DFT results

DFT (r2SCAN) predicts that the (107) surface of tetragonal TiW4 in I4/mmm has a WF of 4.5 eV.
DFT (r2SCAN) predicts that the (100) surface of La3BiO3 in P42/mnm has an ionization potential of 2.1 eV.
DFT (r2SCAN) gives cubic Al32AsP31 in P-43m an atomic volume of 21 Å^3/atom.
r2SCAN+rVV10 gives beta-ZnMoO4 a formation energy from the elements of -2.0 eV atom⁻¹. In experiments on ZnMoO4 (P-1), the formation enthalpy is -1139.7 kJ/mol.
r2SCAN+U gives orthorhombic CuMn2O4 in Imma a shear modulus μ of 59 GPa and a Young's modulus (Y) of 158 GPa.
r2SCANh gives monoclinic RuNbO4 in P2_1/c an atomic volume of 11 Å^3/atom.
DFT (r2SCAN) gives BeGaAlO4 in Imma a bulk modulus B_0 of 217 GPa.
DFT (r2SCAN) gives trigonal Co3Ni2AuTe2 in P3m1 an atomic volume of 18 Å^3/atom.